Calculated properties

We ran HSE06 on r²SCAN geometries on an O atom (bonded to 3 In; to 4 In without the defect; 3.54 Å from the defect) at interstitial H (charge +1; as a hydroxyl; nearest metals In at 2.8 Å, Zn at 2.9 Å, In at 3.0 Å, Zn at 3.0 Å and In at 3.1 Å) in amorphous InGaZnO4 of low density (5.24 g/cm³) (remark: such values missed their lab check; a learned potential made the glass; includes a lasting rearrangement of the glass) and found that its C_Q(¹⁷O) is 4.69 MHz.

When zinc blende Ga0.75Sc0.25N with B on 12.5% of the cation sites (stress-free, one quasi-random Ga30Sc12B6N48 cell) is calculated with r²SCAN+rVV10 (remark: not checked against measurements), the ΔE relative to wurtzite is 42.4 meV per formula unit.

We ran ωB97M-V//r²SCAN+rVV10 on the reaction Mn(PMe3)* + 2 Cl* → Mn vacancy + MnCl2(PMe3)(g) at a top Mn atom (originally bonded to 5 Cl) on MnCl2(10-14) (1.58 nm² cell) (remark: not checked against measurements) and found that its energy required for desorption of the etch product is 3.20 eV.

When a Ga atom (bonded to 4 O at 1.85 to 1.87 Å; 5.2 Å into the amorphous InGaZnO4 from the interface) in a stack of a-SiO2/a-InGaZnO4 stack is calculated with r²SCAN ΔSCF on HSE06 geometries (remark: atoms' shifts narrowly missed their lab check; one small model of the interface), the EB − ⟨EB⟩ for Ga 2p (average taken inside the amorphous InGaZnO4) is 0.18 eV.